Calculated properties

TiCrMo₂C₂N₂ in P-3m1, trigonal, (2,2) superlattice | DFT-PBEsol | magnetic moment: 0.1 μB per atom
Ti₄GaCuZn₆ in P2/c, monoclinic, (2,2) superlattice | DFT-HSE06 | magnetic moment: 0.5 μB per atom